At the r²SCAN ΔSCF level, an O atom (of a hydroxyl; neighbours Ga at 1.86 Å (which has 4 O); H at 0.974 Å; 0.97 Å from the defect) at interstitial H (charge -1; as a hydroxyl; nearest metals Ga at 2.2 Å, Ga at 2.3 Å, Ga at 2.6 Å, Zn at 2.7 Å and Ga at 2.8 Å) in amorphous InGaZnO4 (cooled at 270 K/ps) (remark: a learned potential made the glass; metals trap two of the electrons, and in HSE06 such forms are almost never as stable as charge +1; includes a lasting rearrangement of the glass; without the cell's charged background, about 0.2 eV higher per unit of positive charge) shows an O 1s BE shift vs. mean O BE of the defect-free film of 1.00 eV.